Simulation summary

compound	system	method	remark	result
the reaction CH3CH2I* → C2H5* + I* on Mo(110) precovered with 1.7 C6H6 per nm²	1.75 nm² cell	optB88-vdW//rev-vdW-DF2	the same calculation in rev-vdW-DF2 missed its lab check on clean surfaces' barriers; further bonds break past the saddle	activation energy from the adsorbed reactant 0.01 eV; E<sub>a</sub> of the reverse step, with the products adsorbed apart as the reference 1.96 eV
formation of cyclo[C(CH<sub>2</sub>CH<sub>3</sub>)CH<sub>2</sub>CH<sub>2</sub>CH<sub>2</sub>CH<sub>2</sub>]* and H* from cyclo[CH(CH<sub>2</sub>CH<sub>3</sub>)CH<sub>2</sub>CH<sub>2</sub>CH<sub>2</sub>CH<sub>2</sub>]* on the CoSi<sub>2</sub>(110) facet with Co/Si termination	-	r2SCAN+rVV10//rev-vdW-DF2	the same calculation in rev-vdW-DF2 missed its lab check	activation energy from the adsorbed reactant 1.26 eV; energy of the activated complex relative to the reactant in the gas phase 0.48 eV
the reaction cyclo[CH2CH2CHCHCH]* → CpH* + H* on Al/Cu-terminated η2-CuAl(001) (axes b < c < a)	-	rev-vdW-DF2	this method missed its lab check	activation energy from the adsorbed reactant 1.12 eV
the reaction Si2Cl6* → 2 SiCl3* on Si-terminated C54-TiSi2(111) precovered with 3.7 CH3CH(CH3)O per nm²	1.36 nm² cell	rev-vdW-DF2	this method missed its lab check on clean surfaces' barriers; the surface itself rearranges; the barrier may be too high, as the path starts above the reactants' lowest state; the layer rearranges into a higher form than its reference, and a lower one may exist; only an estimate, as no saddle converged	activation energy from the adsorbed reactant 1.87 eV